First-principles data

With HSE06 with spin-orbit coupling, we obtain for tetragonal FI2InSr (No. 129) a calculated band gap E_g of 2.18 eV.
Calculations on a (001)-oriented tetragonal AuTa2W surface (No. 123) with RPBE yield a RPBE ΔE_ads(*H) of -0.69 eV.
With r²SCAN, we obtain for LiRhAl2 (Cmcm) a total magnetic moment per atom of 0.00 μB per atom.
Calculations on trigonal Al2CoHfRu2 (No. 164) with r²SCAN yield a formation energy per atom of -0.68 eV atom⁻¹.
With r2SCAN+rVV10, we obtain for rhombohedral GeMo6Se31Ta10 (No. 160) (remark: the magnetic order is undecided) a total magnetic moment per atom of 0.00 μB per atom.
Calculations on tetragonal PdScTb (No. 141) with r²SCAN yield a formation energy per atom of -0.63 eV atom⁻¹.
Calculations on a (10-10)-oriented hexagonal Bi3Lu3Zr2 surface (No. 193) with r2SCAN+rVV10 yield a work function φ of 3.95 eV.
Calculations on tetragonal AlLaN (No. 129) with r2SCAN+rVV10 yield an incompressibility of 107 GPa.
With r²SCAN, we obtain for Ba2GeSi3 (Pnma) a formation energy per atom of -0.49 eV atom⁻¹.
Calculations on ScTe (P4/nmm) with r2SCAN+rVV10 yield an average surface energy γ_avg of the Wulff particle of 0.43 J/m2, a Wulff area fraction of the main facet family of 51 %, an ECS flatness of 1.82, an equilibrium crystal shape (ECS) elongation of 1, a sphericity of the Wulff shape of 0.78 and a formation energy at a particle size of 5 nm of -1.200 eV atom⁻¹.
With r²SCAN, we obtain for orthorhombic CdI4InLi (No. 62) a volume per atom of 35.3 Å3/atom.
With r2SCAN+rVV10, against HSE06's band edges, we obtain for S on Cl's site in KTl3Cl4 (Im-3m) a dopant acceptor ionization energy E_A − E_V of 0.96 eV and an energy separation between the deepest defect level and the nearest band edge of 0.96 eV.
Calculations on orthorhombic O4TaV (No. 18) with r2SCAN+rVV10 yield a formation energy per atom of -2.96 eV atom⁻¹.
Calculations on the (001) surface of La4Sc4PS10Cl (P1) with r²SCAN yield a surface energy γ of 0.75 J/m2.
Calculations on a (100)-oriented CaFe2O4-type calcium gallate surface with r²SCAN yield a surface energy γ of 1.30 J/m2.
Calculations on rhombohedral AuCu31O48 (No. 146) with r2SCAN+U yield a volume per atom of 9.5 Å3/atom.
Calculations on cubic AsSe3Tb3 (No. 221) with r2SCAN+rVV10 yield a volume per atom of 27.0 Å3/atom.
With r²SCAN, we obtain for Ti6C5Sb (P63/mmc) a rigidity modulus of 142 GPa and a Young's modulus E of 347 GPa.
With r²SCAN, we obtain for tetragonal O6Sn2Ti (No. 136) a total magnetic moment per atom of 0.00 μB per atom.
Calculations on cubic NbRu2Zr (No. 225) with r²SCAN yield an incompressibility of 216 GPa.
Calculations on tetragonal Ir2MnSi (No. 139) with r²SCAN yield a maximum on-site magnetic moment of 3.67 Bohr magnetons, a J_s of 0.00 T, an absolute spin polarisation at the Fermi level of 0.00 % and a FM stabilisation energy against the most favourable competing order of -14 meV per magnetic atom.
With r2SCAN+rVV10, we obtain for monoclinic K2MgP2S6 (No. 14) a volume per atom of 24.3 Å3/atom.
Calculations on Lu2UO6 (P42/mnm) with r²SCAN yield a volume per atom of 14.1 Å3/atom.
With r²SCAN, we obtain for tetragonal SbSi2TeZr2 (No. 129) a rigidity modulus of 69 GPa and a Young's modulus E of 169 GPa.
Calculations on the (12-31) surface of V3Se4 (P63/m) with PBEsol yield a work function φ of 4.52 eV.
With r²SCAN, we obtain for the (001) surface of Ba5P3 (Pnma) a ΔE_ads of undissociated CH4 at the r²SCAN level of -0.13 eV.
Calculations on monoclinic Al2LiMg2PTe4 (No. 14) with r²SCAN yield a total magnetic moment per atom of 0.00 μB per atom.
Calculations on Hf18CuB35 (P-6m2) (no spin) with r²SCAN yield a formation energy per atom of -1.02 eV atom⁻¹.
With r²SCAN, we obtain for tetragonal NaPd6Th (No. 123) a formation energy per atom of -0.57 eV atom⁻¹.
Calculations on a (10-12)-oriented hexagonal Pt2Re surface (No. 194) with r²SCAN yield a work function φ of 4.75 eV.
Calculations on tetragonal As8Sc15 (No. 115) with r²SCAN yield a volume per atom of 20.2 Å3/atom.
Calculations on Hf15PtGe16 (Cm) with r²SCAN yield a formation energy per atom of -0.62 eV atom⁻¹.